Q: What does PBEsol give for La₅AgZn₄ (P4/mmm)?
A: The bulk modulus B0 is 54 GPa.